Computed values

[PBEsol on rescaled r2SCAN geometries] HfB2 (space group P6/mmm), Cl interstitial, ground-state site, Cl source: HCl, by-product: H2 (remark: not checked against measurements): energy of solution ΔE_sol (ZPE not included) = 12.80 eV, solution energy with zero-point vibrational energy (ZPVE) evaluated at the r2SCAN level = 12.85 eV
[r2SCAN meta-GGA] an extra Re atom in amorphous Mo2C, relaxed from the largest voids, mean over sites (remark: not checked against measurements; a learned potential made the glass): solution energy relative to bulk Re = 1.27 eV
[r2SCAN meta-GGA] lanthanum interstitial in amorphous Ta39Al14N47, relaxed from the largest voids, site-averaged (remark: not checked against measurements; a learned potential made the glass): solution energy relative to bulk La = 0.36 eV
[r2SCAN+rVV10 on rescaled r2SCAN geometries] NbC (space group Fm-3m), Cl bound to the C vacancy, Cl coordinated by 6 Nb and 12 C, vacancy formation energy included, Cl referenced to Cl2 gas and removed C to elemental C (remark: not checked against measurements; the defect's cell may have distorted, which slightly raises its energy): energy of solution ΔE_sol (ZPE not included) = 1.75 eV, solution energy with zero-point vibrational energy (ZPVE) evaluated at the r2SCAN level = 1.79 eV
[r2SCAN meta-GGA] AlTiN2 (space group I41/amd), B bound to the Al vacancy, B incorporated from B2H6 (releasing H2), 3 N neighbours, one Ti_Al antisite, including vacancy formation, removed Al referred to elemental Al (remark: not checked against measurements): energy of solution ΔE_sol (ZPE not included) = 2.80 eV, solution energy E_sol including zero-point energy = 2.50 eV
[RPBE on r2SCAN geometries] TaTiN2 (space group I41/amd), Ge-on-Ta substitution, ordered alloy (remark: not checked against measurements): Ge impurity formation energy, referenced to bulk Ge and bulk Ta = 3.73 eV
[RPBE on r2SCAN geometries] Mo3Al (space group Pm-3n), Os on Al's site (remark: not checked against measurements): Os impurity formation energy, referenced to bulk Os and bulk Al = 1.46 eV
[r2SCAN+rVV10 on rescaled r2SCAN geometries] RuO2 (space group P42/mnm), S bound to the O vacancy, S adjacent to 3 Ru and 1 O, including the cost of creating the vacancy, H2S as S source with H2 as by-product, elemental reservoir for the removed O (remark: not checked against measurements; run without spin, though r2SCAN would give the crystal moments): energy of solution ΔE_sol (ZPE not included) = 3.12 eV, solution energy with zero-point vibrational energy (ZPVE) evaluated at the r2SCAN level = 3.06 eV
[optB86b-vdW on r2SCAN geometries] MoC (space group P-6m2), Ta-on-Mo substitution, chemical potentials bounded by the elemental phases or spontaneous vacancy formation, competing compounds not considered (remark: not checked against measurements): solution energy of Ta under Mo-rich conditions, relative to bulk Ta = -0.19 eV, solution energy of Ta under C-rich conditions, relative to bulk Ta = -0.64 eV
[r2SCAN meta-GGA] RhSi (space group Pnma), Nb-on-Rh substitution, chemical potentials bounded by the elemental phases or spontaneous vacancy formation, competing compounds not considered (remark: not checked against measurements; may not be converged with the cell's size): solution energy of Nb under Rh-rich conditions, relative to bulk Nb = 1.95 eV, solution energy of Nb under Si-rich conditions, relative to bulk Nb = 0.26 eV
[PBEsol on r2SCAN geometries] tin interstitial in amorphous HfO2, total charge +3, EF halfway between the band edges, sample mean over cells with the metal at each cell's lowest-energy site (remark: not checked against measurements; a learned potential made the glass; the glass settled further in some cells): solution energy relative to bulk Sn = 1.94 eV, solution energy relative to a free tin atom = -1.63 eV
[RPBE on r2SCAN geometries] Ni3Si (space group Pm-3m), Co-on-Ni substitution, chemical potentials bounded by the elemental phases or spontaneous vacancy formation, competing compounds not considered (remark: not checked against measurements): solution energy of Co under Ni-rich conditions, relative to bulk Co = 0.37 eV, solution energy of Co under Si-rich conditions, relative to bulk Co = -0.20 eV
[r2SCAN meta-GGA] Al3Ru2 (space group I4/mmm), Ga-on-Al substitution, lowest of the nonequivalent sites, elemental-reference or zero-vacancy-energy bounds for the rich limits, equilibrium with other compounds disregarded (remark: not checked against measurements): solution energy of Ga under Ru-rich conditions, relative to bulk Ga = -0.65 eV, solution energy of Ga under Al-rich conditions, relative to bulk Ga = 0.62 eV
[optB86b-vdW on r2SCAN geometries] Ti5Si3 (space group P63/mcm), Nb on Ti's site, the lowest of the inequivalent sites, rich limits set by the pure elements or spontaneous vacancies, ignoring other compounds (remark: not checked against measurements): solution energy of Nb under Ti-rich conditions, relative to bulk Nb = 0.26 eV, solution energy of Nb under Si-rich conditions, relative to bulk Nb = -0.98 eV
[RPBE on r2SCAN geometries] an extra V atom in amorphous Mo2C, relaxed from the largest voids, mean over sites (remark: not checked against measurements; a learned potential made the glass): solution energy relative to bulk V = 0.08 eV
[PBEsol on r2SCAN geometries] Mo3Si (space group Pm-3n), Cu interstitial (remark: not checked against measurements): solution energy of Cu relative to bulk Cu = 5.98 eV
[optB86b-vdW on r2SCAN geometries] NiSi2 (space group Fm-3m), La-on-Ni substitution, chemical potentials bounded by the elemental phases or spontaneous vacancy formation, competing compounds not considered (remark: not checked against measurements): solution energy of La under Ni-rich conditions, relative to bulk La = 5.18 eV, solution energy of La under Si-rich conditions, relative to bulk La = 4.20 eV
[PBEsol on r2SCAN geometries] titanium interstitial in amorphous Ta39Al14N47, relaxed from the largest voids, site-averaged (remark: not checked against measurements; a learned potential made the glass): solution energy relative to bulk Ti = -0.43 eV
[RPBE on rescaled r2SCAN geometries] NbB2 (space group P6/mmm), F interstitial, minimum-energy position, CN = 1 (F–B), via dissociation of HF into dissolved F and free H2 (remark: not checked against measurements; the real crystal is probably full of vacancies, unlike this ideal one): energy of solution ΔE_sol (ZPE not included) = 6.49 eV, solution energy with zero-point vibrational energy (ZPVE) evaluated at the r2SCAN level = 6.47 eV
[RPBE on r2SCAN geometries] ZrB2 (space group P6/mmm), Mn-on-B substitution, chemical potentials bounded by the elemental phases or spontaneous vacancy formation, competing compounds not considered (remark: not checked against measurements; may not be converged with the cell's size): solution energy of Mn under Zr-rich conditions, relative to bulk Mn = 3.17 eV, solution energy of Mn under B-rich conditions, relative to bulk Mn = 4.66 eV
[r2SCAN+rVV10] amorphous Si52N56H16 (a model of Si-rich SiN:H at 13 at.% H concentration), one triplet O2 molecule, lowest-energy interstitial site of one cell, centre 2.36 Å from the nearest pristine host atom, shortest contact with the host O···H 2.46 Å (remark: not checked against measurements; the glass is a bond-switching model; the search can miss sites where the gas takes an electron or reacts): dissolution energy (referenced to the free gas, negative if favorable) = -0.25 eV, zero-point correction to the dissolution energy = 0.02 eV
[r2SCAN meta-GGA] Al2Au (space group Fm-3m), Mg-on-Al substitution, chemical potentials bounded by the elemental phases or spontaneous vacancy formation, competing compounds not considered (remark: not checked against measurements): solution energy of Mg under Au-rich conditions, relative to bulk Mg = -0.64 eV, solution energy of Mg under Al-rich conditions, relative to bulk Mg = 0.09 eV
[PBE0-D3(BJ) on r2SCAN+rVV10 geometries] a-Zr2Al2O7, one Kr atom, lowest-energy interstitial site of one cell, centre 2.4 Å from the nearest pristine host atom, shortest contact with the host Kr···O 2.73 Å (remark: not checked against measurements; a learned potential made the glass; bonds of the glass change): dissolution energy (referenced to the free gas, negative if favorable) = 1.51 eV
[r2SCAN meta-GGA] TaC (space group Fm-3m), Ar interstitial, lowest-energy site, kick-out configuration with Ar on the C site, Ar coordinated by 6 C and 6 Ta, host C displaced from lattice sites, Ar referenced to Ar gas (remark: not checked against measurements; the small cell strains the interstitial, raising its energy): energy of solution ΔE_sol (ZPE not included) = 14.19 eV, solution energy E_sol including zero-point energy = 14.24 eV